{"compound": "Hf₇SiO₁₆", "space_group": "P1", "method": "r²SCAN + spin-orbit coupling", "valence-band spin splitting [meV]": 3, "SOC-induced conduction-band spin splitting [meV]": 7, "coefficient α of the linear-in-k spin splitting in the conduction band [eV Å]": 0.08}
{"compound": "SrBa₂", "space_group": "Cm", "method": "DFT (r2SCAN)", "number of electrons per f.u. not assigned to any atom": 0.11}
{"compound": "MgZnTe2", "space_group": "I-42d", "method": "r²SCAN+rVV10", "E_above_hull [meV per atom]": 16, "cohesive energy [eV atom⁻¹]": 2.89, "density ρ [g/cm^3]": 4.66, "SOC-corrected formation energy [eV atom⁻¹]": -0.757}
{"compound": "Ti5MoPd4", "space_group": "P4/mmm", "method": "DFT (r2SCAN)", "heat of formation [eV atom⁻¹]": -0.45}
{"compound": "ThKCsBr₆", "space_group": "P3̄1c", "method": "r²SCAN+rVV10", "theoretical smallest direct band-gap energy Eg,dir [eV]": 4.55, "theoretical electronic band gap Eg with SOC included [eV]": 4.42}
{"compound": "Sc4Mo2Ge3C3", "space_group": "C2/c", "method": "DFT (r2SCAN)", "principal component of the electric field gradient at the molybdenum site [×10²¹ V/m²]": 2.75, "EFG asymmetry parameter η at the Mo site": 0.70, "absolute value of the nuclear quadrupole coupling constant of molybdenum [MHz]": 1.46, "highest nuclear quadrupole resonance frequency of molybdenum [MHz]": 0.407}
{"compound": "CrNiP2", "space_group": "Pmc21", "method": "hybrid DFT (HSE06)", "theoretical bandgap energy [eV]": 0.00}
{"compound": "Al₂Sr₃Ge₄", "space_group": "C2/m", "method": "DFT (r2SCAN)", "single-crystal elastic constant C44 [GPa]": 33.3, "single-crystal elastic constant C55 [GPa]": 37.7, "single-crystal elastic constant C66 [GPa]": 45.9, "single-crystal elastic constant C15 [GPa]": 2.3, "single-crystal elastic constant C25 [GPa]": -5.3, "single-crystal elastic constant C35 [GPa]": -0.8}
{"compound": "Pd₂As₂O₇", "space_group": "C2/c", "method": "DFT (r2SCAN)", "average Bader charge of Pd [e]": 1.03, "average Bader charge of As [e]": 2.79, "average Bader charge of O [e]": -1.09}
{"compound": "C₁₃H₁₂AgN₃O₃", "space_group": "P1̄", "method": "r²SCAN+rVV10", "elastic shear modulus [GPa]": 6.0, "Young's modulus [GPa]": 16.2, "Poisson's ratio": 0.36, "density ρ [g/cm^3]": 2.00, "B [GPa]": 14.1, "A^U": 7.5}
{"compound": "Pb2(PO4)I", "space_group": "P21/c", "method": "DFT (r2SCAN)", "bulk modulus K [GPa]": 28}
{"compound": "AlZn₂Pd₄Ca", "space_group": "R3̄m", "method": "DFT (r2SCAN)", "bare plasma frequency ωpl [eV]": 5.89, "RMS Fermi velocity [×10⁵ m/s]": 7.44, "ρλ [×10⁻¹⁶ Ω m²]": 11.3, "minimum unscreened plasma frequency [eV]": 4.82, "maximum plasma frequency [eV]": 6.36, "ρλ product along the best axis [×10⁻¹⁶ Ω m²]": 9.58}
{"compound": "Ag₃YCl₆", "space_group": "R3̄", "method": "DFT (r2SCAN)", "r2SCAN band gap before spin-orbit correction [eV]": 3.49}
{"compound": "CrMn₂Ge", "space_group": "F4̄3m", "method": "DFT (r2SCAN)", "volume-specific absorption cross-section σ_abs/V of a small sphere in H₂O (400–700 nm) [μm²/μm³]": 13, "volume-specific absorption cross-section σ_abs/V of a small sphere in H₂O (700–1350 nm) [μm²/μm³]": 5.9}
{"compound": "Ti3Rh4In", "space_group": "Pmma", "method": "DFT (r2SCAN)", "bare plasma frequency ωpl [eV]": 2.83, "RMS Fermi velocity [×10⁵ m/s]": 2.39, "ρλ [×10⁻¹⁶ Ω m²]": 15.7, "minimum unscreened plasma frequency [eV]": 1.72, "maximum plasma frequency [eV]": 3.35, "ρλ product along the best axis [×10⁻¹⁶ Ω m²]": 11.3}
{"compound": "BaCO₃", "space_group": "C2/m", "measured": "BaCO3 (witherite, Pnma): refractive index = 1.6 (powder, pigment, direction-averaged), size of the birefringence = 0.148 (single crystal, at 589 nm)", "method": "r²SCAN shifted to the HSE06 gap", "long-wavelength index of refraction": 1.64, "ε∞": 2.68, "refractive index at 589 nm": 1.65, "long-wavelength birefringence": 0.155, "birefringence Δn at 589 nm": 0.164, "Abbe number (νd)": 63}
{"compound": "Na2CoCl4", "space_group": "Pnma", "method": "r²SCAN+U", "remark": "Some of its fitted couplings may be false, so none of these values can be relied on", "Néel temperature [K]": 1.6, "molecular-field ordering temperature [K]": 2.3, "Weiss temperature [K]": 0.51, "spin-wave bandwidth [meV]": 0.62, "spin-wave velocity along the fastest direction [km/s]": 0.19, "magnon velocity (minimum) [km/s]": 0.08}
{"compound": "Sn₂Ga₂Zn", "space_group": "P4/mbm", "method": "DFT (r2SCAN)", "elastic shear modulus [GPa]": 13.3, "Young's modulus [GPa]": 36.9, "Poisson's ratio": 0.39, "density ρ [g/cm^3]": 6.50, "B [GPa]": 53.7, "A^U": 0.80}
{"compound": "RhFe₃As₄", "space_group": "Pm", "method": "DFT (r2SCAN)", "bare plasma frequency ωpl [eV]": 1.81, "RMS Fermi velocity [×10⁵ m/s]": 2.22, "ρλ [×10⁻¹⁶ Ω m²]": 36.8, "minimum unscreened plasma frequency [eV]": 1.34, "maximum plasma frequency [eV]": 2.18, "ρλ product along the best axis [×10⁻¹⁶ Ω m²]": 25.9}
{"compound": "Li4Mn3V(PO4)4", "space_group": "Pm", "method": "r²SCAN+U", "elastic shear modulus [GPa]": 49.1, "Young's modulus [GPa]": 125, "Poisson's ratio": 0.28, "density ρ [g/cm^3]": 3.46, "B [GPa]": 93.1, "A^U": 0.14}
{"compound": "TiYN₂", "space_group": "R3̄m", "method": "DFT (r2SCAN)", "bulk modulus K [GPa]": 221}
{"compound": "AgYFr₂F₆", "space_group": "Fm3̄m", "method": "hybrid DFT (HSE06)", "theoretical smallest direct band-gap energy Eg,dir [eV]": 5.42, "theoretical electronic band gap Eg with SOC included [eV]": 5.09, "theoretical minimum direct band gap with spin-orbit coupling [eV]": 5.33}
{"compound": "TiPaScO₆", "space_group": "P3̄1c", "method": "DFT (r2SCAN)", "heat of formation [eV atom⁻¹]": -3.66}
{"compound": "InNiY", "space_group": "Pnma", "method": "DFT (r2SCAN)", "Re εr at 633 nm wavelength": -3.6, "ε″(633 nm)": 21}